{"formula": "Pnma SrH2(100) on I-4 Cu2ZnSnS4(001)", "xc": "r2SCAN+rVV10", "work of separation per unit area [J/m²]": 1.25, "closest atomic contact across the interface [angstrom]": 1.64, "interface dipole [eV]": -0.698}
{"formula": "Sn₃Re in contact with ZrO₂", "xc": "DFT-r2SCAN", "remark": "a learned potential made the glass; this method failed a lab check: effective work function on HfO₂", "effective work function [eV]": 4.29}
{"formula": "zinc-blende AlSb(100) covered by tetragonal AlInAs₂(100) [zincblende (110)]", "xc": "r2SCAN+rVV10", "closest atomic contact across the interface [angstrom]": 2.40, "interface dipole [eV]": -0.746}
{"formula": "Nb5 Se4", "sg": "I4/m", "xc": "DFT-r2SCAN", "K_0 [GPa]": 122}
{"formula": "Te1 Y2 Zn2", "sg": "R3̄m", "xc": "DFT-r2SCAN", "calculated E_g [eV]": 0.00}
{"formula": "AgHf in contact with ZrO₂", "xc": "DFT-r2SCAN", "remark": "a learned potential made the glass", "separated-electrode WF [eV]": 3.68, "unrelaxed W_sep [J/m²]": 2.64}
{"formula": "cubic ScF₃(110) covered by monoclinic TaTe₂(201̄)", "xc": "r2SCAN+rVV10", "closest atomic contact across the interface [angstrom]": 3.24, "interface dipole [eV]": -0.106}
{"formula": "4H-CdBr₂(0001) [4H polytype]/tetragonal TlInSe₂(110) heterojunction, fit 2", "xc": "r2SCAN+rVV10 with HSE06 band edges", "valence band offset (CdBr₂ relative to TlInSe₂) [eV]": -3.29, "conduction band offset (CdBr₂ relative to TlInSe₂) [eV]": -0.348}
{"formula": "R-3m CuGaO2(01-12) on F-43m InAs(100), fit 2", "xc": "r2SCAN+rVV10 with HSE06 band edges", "valence band offset (CuGaO₂ relative to InAs) [eV]": -0.843, "conduction band offset (CuGaO₂ relative to InAs) [eV]": 1.31}
{"formula": "Fe4 Si1", "sg": "I4/m", "xc": "DFT-r2SCAN", "V/N [A^3/atom]": 11.6}
{"formula": "cubic Mg₂Sn(110) covered by cubic Cu₃NbSe₄(110)", "xc": "r2SCAN+rVV10", "work of separation per unit area [J/m²]": 0.803, "closest atomic contact across the interface [angstrom]": 2.49, "interface dipole [eV]": -0.0690}
{"formula": "Pnma BaH2(100) on Pbam PbZrO3(100)", "xc": "r2SCAN+rVV10", "work of separation per unit area [J/m²]": 0.902, "closest atomic contact across the interface [angstrom]": 2.11, "interface dipole [eV]": 0.403}
{"formula": "P63mc KSnAs(10-10) on Fm-3m SrS(100)", "xc": "r2SCAN+rVV10 with HSE06 band edges", "valence band offset (KSnAs relative to SrS) [eV]": 2.71, "conduction band offset (KSnAs relative to SrS) [eV]": 0.154}
{"formula": "orthorhombic YBO₃(100)/tetragonal CuAlS₂(110) heterojunction", "xc": "r2SCAN+rVV10 with HSE06 band edges", "valence band offset (YBO₃ relative to CuAlS₂) [eV]": -3.13, "conduction band offset (YBO₃ relative to CuAlS₂) [eV]": 0.855}
{"formula": "Fddd TiSi2(111) on P-62m TaN(10-11)", "xc": "r2SCAN+rVV10", "work of separation per unit area [J/m²]": 2.55, "closest atomic contact across the interface [angstrom]": 1.80, "contact potential difference Φ(TiSi₂) − Φ(TaN) [eV]": 0.494}
{"formula": "vertical GaS/HgI₂ heterostructure of monolayers", "xc": "HSE06 with r2SCAN's spin-orbit shift", "calculated E_g(HgI₂) [eV]": 2.56, "calculated E_g(GaS) [eV]": 3.30}
{"formula": "cubic HfC(100) covered by hexagonal La(0001)", "xc": "r2SCAN+rVV10", "work of separation per unit area [J/m²]": 2.22, "closest atomic contact across the interface [angstrom]": 2.58, "contact potential difference Φ(La) − Φ(HfC) [eV]": -0.876}
{"formula": "I-42d AgInTe2(001) on P42/mnm FeF2(001)", "xc": "r2SCAN+rVV10", "work of separation per unit area [J/m²]": 0.396, "closest atomic contact across the interface [angstrom]": 2.45, "interface dipole [eV]": 0.937}
{"formula": "P2/c InNbO4(11-1) on P63mc CdSe(10-10)", "xc": "r2SCAN+rVV10", "work of separation per unit area [J/m²]": 0.564, "closest atomic contact across the interface [angstrom]": 2.26, "interface dipole [eV]": 0.139}
{"formula": "rhombohedral Ca₂PI(0001) covered by fcc Ag(111)", "xc": "r2SCAN+rVV10", "closest atomic contact across the interface [angstrom]": 3.05, "interface dipole [eV]": 0.756}
{"formula": "tetragonal NiSi₃P₄(102)/rhombohedral BiAlO₃(112̄0) heterojunction", "xc": "r2SCAN+rVV10 with HSE06 band edges", "valence band offset (NiSi₃P₄ relative to BiAlO₃) [eV]": 2.99, "conduction band offset (NiSi₃P₄ relative to BiAlO₃) [eV]": 0.226}
{"formula": "rhombohedral GeTe(112̄0)/fluorite CaF₂(111) heterojunction", "xc": "r2SCAN+rVV10 with HSE06 band edges", "valence band offset (GeTe relative to CaF₂) [eV]": 5.53, "conduction band offset (GeTe relative to CaF₂) [eV]": -3.26}
{"formula": "film of Ir(111) on SiO₂(100) (rutile type)", "xc": "r2SCAN+rVV10", "interfacial distance [angstrom]": 3.11}
{"formula": "CaFe2O4-type SrIn₂O₄(001)/cubic Si(110) heterojunction, fit 3", "xc": "r2SCAN+rVV10 with HSE06 band edges", "valence band offset (SrIn₂O₄ relative to Si) [eV]": -3.23, "conduction band offset (SrIn₂O₄ relative to Si) [eV]": -0.859}
{"formula": "orthorhombic TiP₂S₆(110) covered by tetragonal TaMoN(001)", "xc": "r2SCAN+rVV10", "remark": "this method failed a lab check: work of separation", "work of separation per unit area [J/m²]": 0.998}
{"formula": "InSb/MgTe interface, coherently strained to (110)-oriented InSb", "xc": "HSE06 + spin-orbit coupling", "remark": "this method failed a lab check: barrier for electrons", "conduction band offset (MgTe relative to InSb) [eV]": 1.31}
{"formula": "In₀.₅₆₂₅Ga₀.₄₃₇₅As/In₀.₇₅Al₀.₂₅As₀.₀₆₂₅P₀.₉₃₇₅ interface, coherently strained to (001)-oriented InP", "xc": "HSE06 + spin-orbit coupling", "conduction band offset (In₀.₇₅Al₀.₂₅As₀.₀₆₂₅P₀.₉₃₇₅ relative to In₀.₅₆₂₅Ga₀.₄₃₇₅As) [eV]": 0.629, "valence band offset (In₀.₅₆₂₅Ga₀.₄₃₇₅As relative to In₀.₇₅Al₀.₂₅As₀.₀₆₂₅P₀.₉₃₇₅) [eV]": 0.482, "calculated E_g(In₀.₅₆₂₅Ga₀.₄₃₇₅As) [eV]": 0.601, "calculated E_g(In₀.₇₅Al₀.₂₅As₀.₀₆₂₅P₀.₉₃₇₅) [eV]": 1.71}
{"formula": "Si₀.₆₈₇₅Ge₀.₃₁₂₅/Si₀.₃₄₃₇₅Ge₀.₆₅₆₂₅ interface, coherently strained to (001)-oriented Si", "xc": "HSE06 + spin-orbit coupling", "conduction band offset (Si₀.₃₄₃₇₅Ge₀.₆₅₆₂₅ relative to Si₀.₆₈₇₅Ge₀.₃₁₂₅) [eV]": 0.135, "valence band offset (Si₀.₆₈₇₅Ge₀.₃₁₂₅ relative to Si₀.₃₄₃₇₅Ge₀.₆₅₆₂₅) [eV]": -0.362, "calculated E_g(Si₀.₆₈₇₅Ge₀.₃₁₂₅) [eV]": 0.896, "calculated E_g(Si₀.₃₄₃₇₅Ge₀.₆₅₆₂₅) [eV]": 0.668}
{"formula": "rhombohedral RbTmO₂(101̄1) covered by orthorhombic Bi₂SiO₅(110)", "xc": "r2SCAN+rVV10", "work of separation per unit area [J/m²]": 0.813, "closest atomic contact across the interface [angstrom]": 2.12, "interface dipole [eV]": 1.70}
{"formula": "rock-salt TmN(100)/orthorhombic GaO₂H(100) heterojunction", "xc": "r2SCAN+rVV10 with HSE06 band edges", "remark": "4f levels left out", "valence band offset (TmN relative to GaO₂H) [eV]": 4.21, "conduction band offset (TmN relative to GaO₂H) [eV]": -0.377}
{"formula": "Al4 In2 O9", "sg": "P3̄c1", "xc": "DFT-r2SCAN", "shear modulus of elasticity [GPa]": 109, "Young's modulus [GPa]": 282}
{"formula": "cubic Ge(100) covered by monoclinic Y₂Si₂O₇(110), fit 2", "xc": "r2SCAN+rVV10", "work of separation per unit area [J/m²]": 0.792, "closest atomic contact across the interface [angstrom]": 2.00, "interface dipole [eV]": -0.957}